First-principles data

With HISS, we obtain for a normal Si-Si linkage near the interface of Si-lattice-matched strained Si0.5Ge0.5(001) with SiO2 (1.6 Å into the Si0.5Ge0.5 from interface 1, total charge 0, reaction: Si-Si + HF → Si-F + H-Si) (remark: one path at one site in one model; not checked against measurements) an EIS − E(site⁰) − E(HF, gas) of -0.21 eV and an ETS relative to neutral site + HF(g) of 2.00 eV.
Calculations on an In atom (bonded to 6 O; 3.92 Å from the defect) at interstitial H (charge +1; as a hydroxyl; nearest metals Zn at 2.2 Å, Zn at 2.3 Å, In at 2.7 Å, In at 2.7 Å and In at 2.8 Å) in amorphous In-Ga-Zn oxide (In:Ga:Zn = 4:1:1) with HSE06 on r2SCAN geometries (remark: such values missed their lab check, which had only other elements; a learned potential made the glass; includes a lasting rearrangement of the glass; the sign means little, as η is near 1) yield a QCC C_Q for In-115 of 177 MHz.
With transition-state theory on r2SCAN+rVV10, we obtain for the reaction Si2Cl6 → Si2Cl3* + Cl* + Cl* + Cl* (in which further bonds part too) on bare W(110) surface (in-plane cell area 1.13 nm², pressure of the gas 10 Pa) (remark: this method missed its lab check on sticking probabilities; a lower, reacted state exists; other bonds change too) a log10 of the reverse rate constant in s⁻¹ at 250 °C of -39.0.
With r²SCAN, we obtain for Ta (Im-3m, #229) (constant hydrostatic P = −2 GPa, (112)[-1-11] shear, other σij relaxed, stress and strain referenced to the state under P alone) (remark: past the first instability in r2SCAN) a volume strain εV under 17.5% applied shear strain of 0.8 %, a volume strain εV under 19% applied shear strain of 0.9 %, a volume strain εV under 21% applied shear strain of 1.1 % and a volume strain εV under 24.5% applied shear strain of 1.4 %.
With rev-vdW-DF2, we obtain for the band of the Si-C stretch of CH2 bonded to C and Si (mixed with the skeletal bend at Si bonded to C, two Cl and O; symmetric Si-O stretch of O bonded to two Si; one mode per cell) at the reacting site after the step O-H* + Si(nPr)Cl3 → O-Si(nPr)Cl2* + HCl on hydroxylated α-cristobalite SiO2(101) (single silanols, 4.9 OH/nm²) (1.6 nm² per periodic cell) (remark: not checked against measurements; the product may have lower forms) an infrared intensity per cell for polarization perpendicular to the surface of 0.3 km/mol.
With ωB97M-V//ωB97X-D3(BJ), we obtain for the removal of C2H4 from gaseous Ru(C2H4)(CO) to leave Ru(CO) (remark: not checked against measurements; a ground state's spin is unsure) a bond dissociation energy (BDE) at 0 K of 1.31 eV.
With r²SCAN, we obtain for an O atom (bonded to 2 Ga and 1 Zn; 2.66 Å from the defect) at an O vacancy (charge 0; the missing O was bonded to 2 Ga and 1 Zn; nearest metals Ga at 1.3 Å, Ga at 1.3 Å, Zn at 3.0 Å, Zn at 3.0 Å and Zn at 3.5 Å) in amorphous In-Ga-Zn oxide (In:Ga:Zn = 1:3:6) (remark: not checked against measurements; a learned potential made the glass; includes a lasting rearrangement of the glass; with the core hole its sign may differ) a ΔEB(O 1s, initial state) with respect to the pristine-film O average of -0.23 eV and an initial-state chemical shift of the O 1s XPS binding energy from the same atom's defect-free value of -0.22 eV.
Calculations on the V(O)-V(Zr) complex in ordered Hf0.5Zr0.5O2 (Pc, #7) (polar orthorhombic phase, Hf and Zr in alternate (001) planes, charge -3, spin 1/2, on the O site with 1 Hf and 2 Zr at a mean 2.11 Å, about C1 symmetry, nucleus: O with 2 Zr at 2.09 to 2.27 Å and 2 Hf at 2.12 to 2.25 Å, 2.09 Å from the atom with the most spin) with r2SCAN on HSE06 geometries (remark: in a test radical the isotropic part was over 25% off the all-electron value) yield an isotropic ¹⁷O HFCC of -15.7 MHz and an A_dip(¹⁷O) (A∥ = A_iso + 2A_dip) of -2.15 MHz.
With HSE, we obtain for amorphous SiO2 between (111)-oriented platinum electrodes (heterointerface 2) (remark: one small model of the interface; run without spin; this method failed its lab check) an E_CBM(oxide) − EF of 4.08 eV.
With PBEsol + Boltzmann transport, we obtain for 0.25 ML Rh/fcc Rh(100) with random lattice-site occupation (average of 2 samples, 116 Å² surface supercell) (remark: the same calculation in r2SCAN missed its lab check) a diffusivity of surface scattering, 1 - p (0 if perfectly specular) of 0.751 and a resistivity increase due to surface scattering times film thickness, per surface, for thick films of 5.04 μΩ cm nm.
Calculations on F at the coincidence interface of Ir(111) with β-Si3N4(0001) (one solute atom per 1.60 nm², matched at 25:3 surface cells, rotated by 30°, Si3N4 strained by 3.2% and 3.2%) with GGA-PBEsol (remark: not checked against measurements; an idealized interface, with no sites tried inside the Si3N4) yield an impurity segregation energy from substitutional solution in bulk iridium, energetically most favourable site (negative if bound) of -4.24 eV.
With HSE, we obtain for a Zn atom (bonded to 4 O at 1.90 to 2.29 Å; 2.2 Å from the defect's centre; 3.3 Å into the amorphous In3GaZn2O8 from the interface) at an O vacancy (charge +2; 2.8 Å into the amorphous In3GaZn2O8 from the interface) in a stack of amorphous Al2O3 film on amorphous In3GaZn2O8 (remark: one small model of the interface; includes a wider rearrangement of the stack; atoms move off their sites) a ground-state IAO charge of Zn of 1.51 e.
With HSE06 on r2SCAN geometries, we obtain for an O atom (bonded to 2 In, 1 Ga and 1 Zn; to 2 In and 1 Zn without the defect; 3.31 Å from the defect) at interstitial H (charge -1; as a hydroxyl; nearest metals Zn at 2.4 Å, Zn at 2.4 Å, In at 2.5 Å, Ga at 2.6 Å and In at 2.6 Å) in InGaZnO4 quenched into the amorphous state at 270 K ps⁻¹ (remark: such values missed their lab check; a learned potential made the glass; metals trap two of the electrons, and in HSE06 such forms are almost never as stable as charge +1) a ¹⁷O quadrupole coupling constant (C_Q) of -1.17 MHz.
With r²SCAN, we obtain for an In atom (bonded to 5 O; to 6 O without the defect; 3.53 Å from the defect) at an O vacancy (charge +2; the missing O was bonded to 3 In; nearest metals In at 2.2 Å, In at 2.5 Å, Ga at 2.7 Å, Zn at 2.7 Å and Zn at 2.8 Å) in amorphous InGaZnO_x (In/Ga/Zn molar ratio 2/1/1) (remark: such values missed their lab check, which had only other elements; a learned potential made the glass; includes a lasting rearrangement of the glass) a QCC C_Q for In-115 of -328 MHz and a quadrupolar asymmetry of 0.84.
With rev-vdW-DF2, we obtain for free-standing monolayer 2H-MoS2 with Mo replacing S next to a vacancy of S in the opposite S plane (remark: such values missed their lab check) a donor level (+/0) above Ev of 0.27 eV, a donor level (+/0) below Ec of 1.46 eV, a CTL (+1/0) w.r.t. vacuum of -5.89 eV, an acceptor level (0/−) above Ev of 1.86 eV, an acceptor level (0/−) below Ec of -0.14 eV and a CTL (0/-1) w.r.t. vacuum of -4.30 eV.
With rev-vdW-DF2, we obtain for Co(C2H5)Cl* on Co(0001) a shortest adsorbate-surface Co-Co bond length of 2.24 Å, a closest C(ads)–Co(surf) contact of 2.23 Å, a closest Cl(ads)–Co(surf) contact of 2.33 Å, a Co–C bond length in the adsorbate of 1.95 Å, a max. C-H bond length (adsorbate) of 1.14 Å and a C–C bond length in the adsorbate of 1.53 Å.
Calculations on the second intermediate in the aqueous cleavage of the Si-Si bond of Si(OSiH3)3-SiH3 (a cluster model of silicon under its native oxide) by HF (3 further explicit waters, etchant at 1 mol/L, associative path; at this point: with the bond broken and a new group on the center) with ωB97M-V/SMD//B3LYP-D4 yield a Wiberg index of the scissile Si–Si bond to the leaving group of 0.04, an intrinsic atomic orbital partial charge on the central silicon atom of 1.99 e, an IAO charge q(Si) of the leaving atom of -0.27 e and a Wiberg bond order of the new Si–F bond of 0.62.
Calculations on dissociation of adsorbed cyclo[CH2CH2CH2CH2CH] into cyclo[CH2CH2CH2CHCH]* and H* on N/Ti-terminated TiN(100) with rev-vdW-DF2 yield a d(C–H) at the transition state for the bond being cleaved of 1.79 Å, a magnitude of the imaginary frequency at the transition state in the rigid-slab approximation of 572 cm⁻¹, a net charge on the adsorbate at the saddle point (Bader partitioning) of -0.52 e and a ZPE correction to Ea,fwd of -0.14 eV.
With r²SCAN, we obtain for oxygen interstitial (O_i) in amorphous In-Zn oxide with In:Zn = 1:1 (site-averaged) (remark: a learned potential made the glass; not checked against measurements, and a related check on crystals missed) a transition level (0/2−) above Ev of 0.46 eV.
With LAK on r2SCAN geometries, we obtain for an In atom (bonded to 6 O at 2.09 to 2.41 Å) in amorphous In-Zn oxide (In:Zn = 5:1) (defect-free, quenched sample 1) (remark: such values missed their lab check, which had only other elements; a learned potential made the glass; the sign means little, as η is near 1) a QCC C_Q for In-115 of -183 MHz.
With HSE06 + Boltzmann transport with a constant mean free path, we obtain for CaCu2Si2 (I4/mmm) (r2SCAN structure) (remark: the same calculation in r2SCAN missed its lab check) a 295 K ordinary Hall coeff. (low field, B along a, − for electrons, + for holes) of 1.00 ×10⁻¹⁰ m³/C, a weak-field ordinary Hall constant at 295 K for a c-axis field (positive if hole-like) of -0.063 ×10⁻¹⁰ m³/C and an ordinary Hall effect (OHE) coefficient averaged over orientations at 295 K (weak field, negative for electrons) of 0.649 ×10⁻¹⁰ m³/C.
With harmonic transition-state theory on optB88-vdW//rev-vdW-DF2, we obtain for Mo(CH2CHCHCH2)2* dissociation to Mo(CH2CHCHCH2)(CH2CHCCH2)* + H* at the (110) surface of molybdenum (remark: the same calculation in rev-vdW-DF2 missed its lab check on barriers; the barrier may be far too high, as the path may not begin at the reactant's lowest pose) a log10 of the forward rate constant in s⁻¹ at 200 °C of 3.0, a log10 of the forward rate constant in s⁻¹ at 300 °C of 4.8, a log10 of the forward rate constant in s⁻¹ at 400 °C of 6.0 and a log10(k_rev/s⁻¹) at 300 °C, per site at unit coverages of 1.8.
With r²SCAN, we obtain for the (401) boundary between rutile SnO2 grains tilted symmetrically about [010] (remark: a lower structure may exist) a minimum O-O separation of 2.52 Å, a smallest O-Sn interatomic separation of 1.93 Å and a minimum Sn-Sn separation of 3.06 Å.
Calculations on the cleavage of the Ga–As bond by H3PO4 in water for the Ga(OH)2(H2O)-AsH2 cluster model of GaAs (extra explicit waters: 2, etchant: 1 M, path: new group binds to the metal first) with ωB97M-V/SMD//B3LYP-D4 (remark: this method missed its lab check; the change with temperature is unreliable; the metal has fewer neighbors than in many solids, so may react far more easily than its film; the metal may hold too few waters; ωB97M-V's barriers on metals are below measured ones) yield a maximum Gibbs energy rise from the reactants or any minimum to a later transition state at 80 °C of 70.0 kJ mol⁻¹, a log10 of the reaction rate per bond in 1/s from the Eyring equation at 80 °C with 1 M etchant of 2.5, a maximum Gibbs energy rise from the reactants or any minimum to a later transition state at 160 °C of 70.2 kJ mol⁻¹ and a log10 of the reaction rate per bond in 1/s from the Eyring equation at 160 °C with 1 M etchant of 4.5.